First-principles data

## Ga3AlP4 in P-43m, substitutional In impurity at the Al site, an ordered alloy, with the pure elements as reservoirs
r²SCAN with HSE06 band edges results
remark: not checked against measurements
defect formation energy E^f for a mid-gap Fermi level: 0.93 eV
favored charge state for the Fermi level at the gap center: 0.00 e

## BiSbTe3 in P2/m, substitutional Ba impurity at the Bi site, an ordered alloy, with the pure elements as reservoirs
rev-vdW-DF2 with HSE06 band edges results
remark: an unsure finite-size correction; not checked against measurements
defect formation energy E^f for a mid-gap Fermi level: -2.44 eV
favored charge state for the Fermi level at the gap center: -1 e